regular Al-O bond near the interface of Al2O3 on Al0.25Ga0.75N(0001), 1.6 Å into the amorphous Al2O3 from interface 1, the Ga face, (0001), of Al0.25Ga0.75N against Al2O3, total charge 0, reaction: Al-O + H2 → Al-H + H-O by r2SCAN (remark: one path at one site in one model; not checked against measurements) → initial-state energy on the reaction path, measured from the bare neutral site and isolated H₂ 1.75 eV, energy at the top of the minimum-energy path relative to the unreacted neutral site and isolated H₂ 2.13 eV